DFT results

compound; system; theory; mean bond length from Fe to ammonia [Å]; mean bond length from Fe to water [Å]; number of hydrogen bonds donated to the outer waters; number of hydrogen bonds accepted from the outer waters
aqueous [Fe(NH₃)₂(H₂O)₄]²⁺ ion; octahedral, quintet; B3LYP-D4/C-PCM with 12 explicit outer waters; 2.172; 2.212; 8; 3